First-principles data

Formula, Space group, Case, Method, Remark, Debye characteristic temperature from elastic data [K], expt.
B5AlN6, P3m1, -, PBEsol, -, 1520, -
Ge₇Sn, #31, -, PBEsol, -, 309.7, -
HgCdMgS₃, #156, -, PBEsol, -, 215.0, -
MoZrN₂, #187, -, WC, -, 451.6, -
SnSi₂Ge₃, #44, -, MACE-MPA-0 (machine-learned potential), -, 299.1, -
NbMnO₄, #65, -, PBEsol, not the ground state, 564.8, -
face-centered cubic Ni, -, -, r2SCAN, -, 512.6, Debye temperature 375 K (fcc)
CuAu-ordered GaInP₂, #115, -, r2SCAN, -, 364.1, -
alpha-MoB2, P6/mmm, -, PBEsol, -, 770.3, "MoB2 (phase not stated): Debye temperature 534 K (calorimetric, low-temperature heat capacity)"
Mg3ZnSe4, P4/mmm, -, optB88-vdW, -, 363.6, -
AuO₂, #141, -, MACE-MPA-0 (machine-learned potential), -, 171.1, -
PdRu, P4/mmm, on the lattice of NiRu, PBE, -, 547.6, -
Sn₂ZnNi, #164, -, PBE, -, 258.3, -
NbKO₃, #38, -, PBE, -, 443.9, -
MgCdZnTe3, P3m1, -, PBE, -, 181.4, -
full-Heusler Mn₂VSi, -, -, r2SCAN, doubtful, 415.8, -
L12 Zn₃Nb, -, -, PBEsol, -, 425.3, -
MgZnSi4O10, Amm2, -, r2SCAN, -, 754.6, -
CoRh, #187, -, PBE, -, 463.1, -
Li₄AsH, #88, -, WC, -, 338.1, -
In₅P₂As₃, #44, -, PET-MAD-S 1.6+D3(BJ) (machine-learned potential), -, 246.3, -
Ti3GeO8, P2/m, -, PBE, -, 751.7, -
Al₆P₂As₃Sb, #8, -, PET-OMAD-S (machine-learned potential), -, 377.9, -
GaIn₂AsSb₂, #44, -, PBEsol, -, 221.4, -